First-principles data

r2SCAN+rVV10 run on rock-salt PbSe (space group No. 225), Pt-on-Pb substitution finished: Bader charge on Pt for defect charge state q = +2 = 0.29 e, Bader charge on Pt for defect charge state q = 0 = 0.10 e